DFT results

Task: estimate the r²SCAN+U result for Be2MoI2Cl5 (Pc).
Answer: ΔHf -1.25 eV per atom

Task: estimate the vdW-DF-cx result for Mg(BF4)2 (P-3m1).
Answer: ΔHf -3.06 eV per atom

Q: What does r²SCAN give for BaMnCuAs2 (Cccm)?
A: The ΔHf is -0.78 eV per atom.

Task: estimate the r²SCAN+rVV10 result for SbAs2Se3Cl3 (P31m).
Answer: ΔHf -0.52 eV per atom